Computed values

Task: estimate the DFT-r2SCAN result for a (011)-oriented surface of orthorhombic Er3 Ga8 Rh3 in No. 71.
Answer: surface energy 1.39 J/m²